First-principles data

At the DD-r2SCANH level, RbAlBr6 in P1 shows a calculated band gap of 5.13 eV.

At the MACE-MPA-0+D3(BJ) (machine-learned potential) level, In3Ga4P6As in R3m (-3% biaxial strain in the (0001) plane) (remark: without LO-TO splitting) shows a top optical phonon of 380 cm⁻¹.